Q: What does DFT (PBEsol) give for the (100) surface plane of aluminum phosphate (AlPO$_4$) (I$\bar{4}$) (5.1 Å thick)?
A: The surface energy σ is 0.55 J/m².

Q: What does DFT (PBE) give for the (10-10) surface of Ag2F (P-3m1) (12.5 Å film) (remark: doubtful: it includes the strain energy of another functional's geometry)?
A: The surface energy σ is 0.47 J/m².

Task: estimate the r2SCAN meta-GGA result for the (11$\bar{2}$0) surface plane of Nb$_2$CSb MAX phase (6.6 Å thick).
Answer: surface energy σ 1.88 J/m²

Task: estimate the DFT (PBEsol) result for the (100) surface of FeB-type TiSi (Pnma) (9.7 Å film).
Answer: surface energy σ 2.60 J/m²

Q: What does DFT-LDA give for the (100) surface plane of GeSc$_2$Te$_4$ (I$\bar{4}$m2) (5.8 Å thick)?
A: The surface energy σ is 0.33 J/m².

Q: What does DFT (PBEsol) give for the (100) surface plane of NbTaTe$_8$ (P422) (13.0 Å thick)?
A: The surface energy σ is 0.17 J/m².

Task: estimate the DFT (PBEsol) result for the (11-20) surface of La2Au2SnAs (P-6m2) (4.7 Å film) (remark: doubtful: it includes the strain energy of another functional's geometry).
Answer: surface energy σ 1.08 J/m²

Q: What does DFT (PBEsol) give for the (110) surface plane of TiZrSi$_4$ (F222) (6.4 Å thick)?
A: The surface energy σ is 2.24 J/m².